## bare wurtzite ZnO(10-10), top Zn atom (originally bonded to 3 O) carrying 2 acac (the surface has 2 H on its O atoms), 1.34 nm² cell
r2SCAN+rVV10 results
remark: a state may be metastable; crowded by its periodic images
atoms-in-molecules (AIM) Bader charge of Zn: 1.40 e
summed ligand Bader charge: -1.36 e
Δz of the Zn atom (positive outward): 2.15 Å
shortest Zn-surface bond distance, d_min: 1.93 Å
number of unbroken bonds between the Zn atom and the surface: 1